DFT results

We ran r2SCAN-D4//ωB97X-D3(BJ) on the gas-phase TaI₅ + CH₃ abstraction product complex before separation into TaI₄ and CH₃I (doublet) (remark: not checked against measurements; strong spin-orbit coupling is left out) and found that its enthalpy at 298 K with respect to the infinitely separated reactants is -58.0 kJ/mol. We ran PW6B95-D3(BJ)//ωB97X-D3(BJ) on the reactant complex of the gas-phase oxygen transfer MoI4 + N2O → MoOI4 + N2 (triplet) (remark: not checked against measurements) and found that its enthalpy at 298 K with respect to the infinitely separated reactants is -8.9 kJ/mol. When the prereaction complex for the insertion MoCl₅(g) + SiH₂(g) → Mo(SiH₂Cl)Cl₄(g) (doublet) is calculated with PW6B95-D3(BJ)//ωB97X-D3(BJ) (remark: not checked against measurements), the enthalpy at 298 K with respect to the infinitely separated reactants is -143.2 kJ/mol. We ran ωB97M-V//ωB97X-D3(BJ) on the reactant complex (RC) for RhCl(CO)₂ + (CH₃)₂NNH₂ → Rh(CH₃N(CH₃)NH)(CO)₂ + HCl (protolysis, gas phase) (singlet) (remark: not checked against measurements) and found that its enthalpy at 298 K with respect to the infinitely separated reactants is -161.5 kJ/mol. We ran ωB97M-V//ωB97X-D3(BJ) on an intermediate of the gas-phase ligand exchange Nb(CH3O)5 + Al(CH3)3 → Nb(CH3O)4(CH3) + Al(CH3O)(CH3)2 (singlet, with both the old and the new bonds) (remark: not checked against measurements) and found that its enthalpy at 298 K with respect to the infinitely separated reactants is -121.4 kJ/mol. We ran PW6B95-D3(BJ)//ωB97X-D3(BJ) on an intermediate of the gas-phase reaction MoO2Br2 + Si(NH2)3 → MoO2Br + SiBr(NH2)3 (doublet, with both the old and the new bonds; second reactant: a molecular model of a K centre, which is a threefold Si with an unpaired electron; surface modeled: silicon nitride) (remark: not checked against measurements) and found that its enthalpy at 298 K with respect to the infinitely separated reactants is -176.5 kJ/mol. We ran PW6B95-D3(BJ)//ωB97X-D3(BJ) on the Al(CH₃)₂Cl···H pre-reaction complex for gas-phase abstraction leading to Al(CH₂)(CH₃)Cl + H₂ (doublet) (remark: not checked against measurements) and found that its enthalpy at 298 K with respect to the infinitely separated reactants is -38.1 kJ/mol. We ran r2SCAN-D4//ωB97X-D3(BJ) on the reactant complex of the gas-phase ligand exchange NbBr5 + AlCl3 → NbBr4Cl + AlBrCl2 (singlet) (remark: not checked against measurements) and found that its enthalpy at 298 K with respect to the infinitely separated reactants is -53.8 kJ/mol. We ran PBE0-D3(BJ)//ωB97X-D3(BJ) on an intermediate of the gas-phase ligand exchange Ti(N(CH3)2)4 + BH3 → TiH(N(CH3)2)3 + BH2N(CH3)2 (singlet, with both the old and the new bonds) (remark: not checked against measurements) and found that its enthalpy at 298 K with respect to the infinitely separated reactants is -191.1 kJ/mol. When the gas-phase MoOF₄ + CH₃ abstraction product complex before separation into MoOF₃ and CH₃F (doublet) is calculated with PBE0-D3(BJ)//ωB97X-D3(BJ) (remark: not checked against measurements), the enthalpy at 298 K with respect to the infinitely separated reactants is -92.3 kJ/mol. When an intermediate in the insertion channel leading to Al(SiHF₂)(CH₃)₂ in the gas-phase AlH(CH₃)₂ + SiF₂ reaction (singlet, with both the old and the new bonds, off the path) is calculated with r2SCAN-D4//ωB97X-D3(BJ) (remark: not checked against measurements), the enthalpy at 298 K with respect to the infinitely separated reactants is -109.6 kJ/mol. When the RhH(CO)₄···H pre-reaction complex for gas-phase abstraction leading to Rh(CO)₄ + H₂ (doublet) is calculated with r2SCAN-D4//ωB97X-D3(BJ) (remark: not checked against measurements), the enthalpy at 298 K with respect to the infinitely separated reactants is 0.1 kJ/mol. When the product complex of the gas-phase reaction Hf(N(CH3)2)4 + Si(NH2)4 → Hf(NHSi(NH2)3)(N(CH3)2)3 + HN(CH3)2 (singlet; second reactant: a molecular model of an amino group; surface modeled: silicon nitride) is calculated with PBE0-D3(BJ)//ωB97X-D3(BJ) (remark: not checked against measurements), the enthalpy at 298 K with respect to the infinitely separated reactants is -96.6 kJ/mol. We ran PBE0-D3(BJ)//ωB97X-D3(BJ) on the gas-phase MoCl₅···AlH(CH₃)₂ adduct formed prior to ligand exchange to MoHCl₄ and Al(CH₃)₂Cl (doublet) (remark: not checked against measurements) and found that its enthalpy at 298 K with respect to the infinitely separated reactants is -45.5 kJ/mol. We ran PW6B95-D3(BJ)//ωB97X-D3(BJ) on the reactant complex of the gas-phase oxidative addition Rh(Me-amd)(CO) + NH3 → RhH(Me-amd)(NH2)(CO) (singlet; Me-amd: N,N'-dimethylacetamidinate) (remark: not checked against measurements) and found that its enthalpy at 298 K with respect to the infinitely separated reactants is -128.1 kJ/mol. When the product complex of the gas-phase reaction CoCp(CO)2 + Si(NH2)4 → Co(NH2)(CO)2 + Si(NH2)3(cyclo[CHCHCHCHCH]) (singlet; second reactant: a molecular model of an amino group; surface modeled: silicon nitride) is calculated with ωB97M-V//ωB97X-D3(BJ) (remark: not checked against measurements), the enthalpy at 298 K with respect to the infinitely separated reactants is 131.5 kJ/mol. We ran PBE0-D3(BJ)//ωB97X-D3(BJ) on the reactant complex of the gas-phase reaction Hf(CH3O)(MeCp)2(CH3) + C6H5OH → Hf(OC6H5)(CH3O)(MeCp)2 + CH4 (singlet; second reactant: a molecular model of a phenolic hydroxyl; surface modeled: an oxidised carbon mask, or a resist) (remark: not checked against measurements) and found that its enthalpy at 298 K with respect to the infinitely separated reactants is -41.0 kJ/mol. We ran PBE0-D3(BJ)//ωB97X-D3(BJ) on an intermediate species in the vapor-phase ligand exchange of TiBr₄ with BCl₃ producing TiBr₃Cl and BBrCl₂ (singlet, with both the old and the new bonds) (remark: not checked against measurements) and found that its enthalpy at 298 K with respect to the infinitely separated reactants is 29.6 kJ/mol. When the reactant complex of the gas-phase ligand exchange YCl3 + Si2H6 → YHCl2 + SiH3SiH2Cl (singlet) is calculated with PW6B95-D3(BJ)//ωB97X-D3(BJ) (remark: not checked against measurements), the enthalpy at 298 K with respect to the infinitely separated reactants is -51.5 kJ/mol. We ran PBE0-D3(BJ)//ωB97X-D3(BJ) on the AlCl₃···H pre-reaction complex for gas-phase abstraction leading to AlCl₂ + HCl (doublet) (remark: not checked against measurements) and found that its enthalpy at 298 K with respect to the infinitely separated reactants is -15.2 kJ/mol. We ran PBE0-D3(BJ)//ωB97X-D3(BJ) on the product complex (PC) for the ligand exchange MoO₂Br₂(g) + Al(C₂H₅)₃(g) → MoO₂(C₂H₅)Br(g) + Al(C₂H₅)₂Br(g) (singlet) (remark: not checked against measurements) and found that its enthalpy at 298 K with respect to the infinitely separated reactants is -168.3 kJ/mol. We ran r2SCAN-D4//ωB97X-D3(BJ) on the product complex of the gas-phase silylation Al(CH3CH(CH3)O)(CH3)2 + Si2H6 → Al(CH3CH(CH3)O)(SiH3)(CH3) + SiH3CH3 (singlet) (remark: not checked against measurements) and found that its enthalpy at 298 K with respect to the infinitely separated reactants is -25.9 kJ/mol. When the reactant complex of the gas-phase oxidative addition Ru(tmm)(CO)2 + CH4 → RuH(CH3)(tmm)(CO)2 (singlet; tmm: trimethylenemethane) is calculated with PW6B95-D3(BJ)//ωB97X-D3(BJ) (remark: not checked against measurements), the enthalpy at 298 K with respect to the infinitely separated reactants is -29.2 kJ/mol. We ran PW6B95-D3(BJ)//ωB97X-D3(BJ) on the product complex of the gas-phase protolysis Al(CH3CH(CH3)O)(CH3)2 + HI → Al(CH3)2I + CH3CH(CH3)OH (singlet) (remark: not checked against measurements) and found that its enthalpy at 298 K with respect to the infinitely separated reactants is -120.2 kJ/mol.